Calculations on a Ga atom (bonded to 5 O; 2.95 Å from the defect) at interstitial H (charge -1; as a hydroxyl; nearest metals Ga at 2.5 Å, In at 2.7 Å, Ga at 2.7 Å, Ga at 2.9 Å and Ga at 2.9 Å) in amorphous In-Ga oxide (In:Ga = 1:5) with LAK on r2SCAN geometries (remark: such values missed their lab check; a learned potential made the glass; metals trap two of the electrons, and in HSE06 such forms are almost never as stable as charge +1) yield a quadrupole coupling C_Q of ⁷¹Ga of -9.7 MHz.
Calculations on N$_{2}$O* → N$_{2}$* + O* on Pt(111) with optB88-vdW//rev-vdW-DF2 (remark: not checked against measurements) yield a reaction energy (each species adsorbed separately) of -1.76 eV.
With r2SCAN+rVV10, we obtain for a C atom (bonded to O and 3 C) of intact adsorbed tBuOH on bare Cu(111) (coverage 1.14 per nm²) a bond length C-O of 1.47 Å, a shortest bond length C-C of 1.51 Å, a longest bond length C-C of 1.52 Å and a height above the adsorbate-free surface's top heavy atom of 3.4 Å.
Calculations on C on O's site next to interstitial K in alpha-quartz SiO2 (space group P3221) (charge +1, spin 1, about C1 symmetry, nucleus: K with 6 O at 2.43 to 2.85 Å and 1 C at 2.75 Å, part of the defect, 2.75 Å from the atom with the most spin) with HSE06 (remark: the isotropic part lacks core polarization) yield a principal ³⁹K hyperfine value (smallest in size) of 5.24 MHz, a principal ³⁹K hyperfine value (middle in size) of 5.34 MHz and a principal ³⁹K hyperfine value (largest in size) of 8.57 MHz.
Calculations on the reaction Zn(Me-amd)(C2H5)* → Zn(C2H5)* + Me-amd* on Co(0001) (Me-amd: N,N'-dimethylacetamidinate) with rev-vdW-DF2 (remark: this method missed its lab check; no saddle, as the path falls straight to the products; a reactant or product has no intact minimum) yield an energy of the proposed path's top relative to the gas-phase reactant of -2.27 eV.
Calculations on the aqueous cleavage of the Si-Si bond of SiH2-SiH2 in the ring SiH2(SiH2)5 (a cluster model of amorphous silicon) by HF (3 further explicit waters, etchant at 1 mol/L, associative path) with PBE0-D3(BJ)/SMD//B3LYP-D4 (remark: this method missed its lab check; in ωB97M-V/SMD it lies below a neighboring minimum, so is no barrier from that side) yield a Gibbs energy of the first transition state relative to the separated reactants (Si-F forms and 2 H transfers, 25 °C) of 79.7 kJ/mol.
Calculations on cleavage along the (0001) plane of titanium silicide (Ti$_{5}$Si$_{3}$) (space group P6$_{3}$/mcm, No. 193) (Mn5Si3-type structure, cut between atomic planes 1.28 Å apart, with Ti outermost on one side and Ti and Si on the other) with r2SCAN (remark: r2SCAN probably overstates the clean faces' magnetism) yield a largest atomic magnetic moment (at a rigid opening of 0.45 Å) of 0.37 μB, a largest atomic magnetic moment (at a rigid opening of 0.6 Å) of 0.42 μB, a largest atomic magnetic moment (at a rigid opening of 0.65 Å) of 0.44 μB, a largest atomic magnetic moment (at a rigid opening of 0.8 Å) of 0.50 μB, a largest atomic magnetic moment (at a rigid opening of 1.05 Å) of 0.77 μB and a largest atomic magnetic moment (at a rigid opening of 1.4 Å) of 0.97 μB.
Calculations on the reaction Si-Si + H2 → Si-H + H-Si of one molecule with one Si-Si bond in x = 1.5 composition of a-SiOₓ modeled by Si$_{44}$O$_{66}$ (at one 2.41 Å bond picked as typical, with the attacked Si bonded to 4 Si, and the leaving Si to 2 O and 2 Si at angles of 102°, 110° and 118° to the bond, at the transition state) with r2SCAN+rVV10 (remark: the glass is a bond-switching model; other bonds change too) yield an imaginary wavenumber with the rest of the glass held still of 740 cm-1, a distance from the attacked Si to the leaving Si of 2.86 Å, a distance from the attacked Si to the molecule's attacking H of 1.72 Å, a distance from the molecule's attacking H to the transferred H of 1.20 Å and a distance from the leaving Si to the transferred H of 1.64 Å.
With r2SCAN, we obtain for an O atom (bonded to 1 Ga and 2 Zn; 3.07 Å from the defect) at an O vacancy (charge 0; the missing O was bonded to 2 Ga and 1 Zn; nearest metals Ga at 1.5 Å, Ga at 1.5 Å, Zn at 2.0 Å, Ga at 2.9 Å and Zn at 3.5 Å) in amorphous oxide with a metal composition of In:Ga:Zn = 1:3:2 (remark: not checked against measurements; a learned potential made the glass; with the core hole its sign may differ) an initial-state O 1s binding-energy shift (relative to its element's mean in the defect-free film) of -0.16 eV and an initial-state O 1s binding-energy shift (relative to the same atom without the defect) of 0.12 eV.
With HSE06, we obtain for a complex of substitutional lanthanum on the zirconium site and substitutional nitrogen on the oxygen site in monoclinic ZrO$_{2}$ (charge +3, spin 1/2, on the O site with 3 Zr at a mean 2.09 Å, about C1 symmetry, nucleus: Zr with 7 O at 2.04 to 2.44 Å, 3.41 Å from the atom with the most spin) (remark: the isotropic part is numerically unsure by about 3 MHz; the isotropic part lacks core polarization) an isotropic ⁹¹Zr hyperfine coupling a of -7.06 MHz.
With DD-r2SCAN, we obtain for a complex of substitutional aluminum on the hafnium site and a vacant oxygen site in m-HfO$_{2}$ (on the O site with 3 Hf neighbours at a mean 2.08 Å, net spin 0 μB at charge +1 and 1 μB at charge 0) a mass-weighted displacement ΔQ between the charge states (+1/0) of 3.39 amu^½ Å and a largest displacement of an atom between the charge states (+1/0) of 0.18 Å.
Calculations on an O atom (bonded to 1 H at 0.97 Å and 3 Hf at 2.21 to 2.83 Å; bonded to the added H; 1.8 Å into the amorphous HfO2 from the interface) at an O vacancy with added H (charge +3; 0.9 Å into the amorphous HfO2 from the interface) in a stack of HfO$_{2}$ on SiO$_{2}$ (both amorphous) with PBEsol ΔSCF on HSE06 geometries (remark: atoms' shifts narrowly missed their lab check; one small model of the interface; includes a wider rearrangement of the stack; atoms move off their sites; the passivant doesn't stay bonded at the defect) yield a core-level O 1s binding-energy shift (relative to the same atom without the defect) of 2.07 eV, an initial-state part of the O 1s shift (relative to the same atom without the defect) of 1.30 eV and a final-state (screening) part of the O 1s shift (relative to the same atom without the defect) of 0.77 eV.
Calculations on the reaction Ru(PhEt)(chd)* → Ru(cyclo[C(CH2CH2)CHCHCHCHCH])(chd)* + H* on Ru(10-15) precovered with 5.9 O per nm² (1.69 nm² cell, PhEt: ethylbenzene, chd: 1,3-cyclohexadiene) with RPBE//rev-vdW-DF2 (remark: the layer rearranges into a higher form than its reference, and a lower one may exist; the search may have missed a lower arrangement of the layer; the clean surface was searched harder than the layer) yield an energy of the transition state less that on the clean surface, both relative to the gas of 2.82 eV.
With BEEF-vdW on rev-vdW-DF2 geometries, we obtain for an ordered monolayer of the silanetriol C11H24O3Si (O-H* + R-Si(OH)3 → O-Si(OH)2R* + H2O, R = undec-10-enyl) on OH-covered (0001) face of α-Al$_{2}$O$_{3}$ bearing 15.3 bridging OH groups per square nanometre (5.11 molecules per nm², 1 per cell) (remark: not checked against measurements; the silanes aren't cross-linked) a reaction energy per molecule (from the uncoated surface and the gas, negative if favourable) of -0.20 eV.
Calculations on an In atom (neighbours O at 2.04, 2.13, 2.24, 2.27 and 2.30 Å; H at 1.84 Å; nearest metal In at 3.18 Å; 1.84 Å from the defect) at interstitial H (charge -1; as H on metal; nearest metals In at 1.8 Å, In at 2.0 Å, Ga at 2.7 Å, In at 3.5 Å and In at 3.6 Å) in amorphous In-Ga oxide (In:Ga = 2:1) with HSE06 on r2SCAN geometries (remark: such values missed their lab check, which had only other elements; a learned potential made the glass; usually not the lowest form at this charge; includes a lasting rearrangement of the glass) yield a quadrupole coupling C_Q of ¹¹⁵In of -273 MHz and a field-gradient asymmetry η of 0.80.
Calculations on a complex of substitutional nitrogen on the oxygen site and a vacant indium site in bixbyite In$_{2}$O$_{3}$ (space group Ia$\bar{3}$, No. 206) (charge 0, spin 1, on the In site with 6 O at a mean 2.19 Å, about C1 symmetry, nucleus: In with 6 O at 2.12 to 2.22 Å, 4.91 Å from the atom with the most spin) with PBEsol on HSE06 geometries (remark: the isotropic part lacks core polarization) yield an isotropic ¹¹⁵In hyperfine coupling a of 17.1 MHz and an axial ¹¹⁵In hyperfine coupling b (A∥ = a + 2b) of 0.75 MHz.